Simulation summary

The point defect V_Ca^{×} (5-fold site) in Ca5Ge3 [I4/mcm] (32-atom cell, Ge-rich) was studied in r2SCAN, where its defect formation energy equals 1.33 eV. Within HSE06, the point defect V_S^{×} (site 4 of 6) in MgCd4HgS6 [Cm] (36-atom cell, from the pure elements) is found to have a defect formation energy of 2.29 eV. The point defect Ga_i^{×} in Ga6SbAs5 [P31m] (36-atom cell, from the pure elements) was studied in r2SCAN (remark: doubtful), where its defect formation energy equals 2.53 eV. Within HSE06, the point defect V_O^{×} (4-fold site) in pyrochlore mercury pyroantimonate (44-atom cell, from the pure elements) is found to have a defect formation energy of 1.82 eV. Within SevenNet-0 (machine-learned potential), a neutral S vacancy (3-fold site) in Ni4AuS8 [F-43m] (26-atom cell, from the pure elements) is found to have a defect formation energy of 0.16 eV. A neutral Ga-on-In antisite (site 3 of 5) in In5Ga2P5As2 [Cm] (42-atom cell, from the pure elements) was studied in LDA (remark: doubtful: it includes the strain energy of another functional's geometry), where its defect formation energy equals -0.13 eV. Within SOGGA, the point defect Au_Pt^{×} in PtAu4Ag [Cmmm] (36-atom cell, from the pure elements) (remark: doubtful: it includes the strain energy of another functional's geometry) is found to have a defect formation energy of -0.29 eV. Within r2SCAN, a neutral Cr vacancy in Ta2CrFe3 [R-3m] (24-atom cell, from the pure elements) is found to have a defect formation energy of 2.21 eV. Within r2SCAN, the point defect H_i^{×} in SrLa2Ag2Al7 [C2/m] (36-atom cell, from the pure elements) is found to have a defect formation energy of 0.06 eV. A neutral Mg-on-Ca antisite in CaMg2PBi [P3m1] (45-atom cell, from the pure elements) was studied in MACE-MPA-0 (machine-learned potential), where its defect formation energy equals 1.81 eV. The point defect Al_As^{×} (next to 1 Al and 3 Ga) in Ga3AlN2As2 [Pm] (32-atom cell, from the pure elements) was studied in PET-OMAD-S (machine-learned potential), where its defect formation energy equals 0.86 eV. Within MS-PBEl, the point defect V_Zr^{×} (site 2 of 3) in ordered Hf0.625Zr0.375C [P3m1] (48-atom cell, from the pure elements) (remark: doubtful: it includes the strain energy of another functional's geometry) is found to have a defect formation energy of 7.97 eV.